Calculated properties

Q: What does r2SCAN+rVV10 give for intermetallic V3Ni2 (No. 139) (-1% strain applied along the [001] axis)?
A: The calculated band-gap energy is 0.00 eV.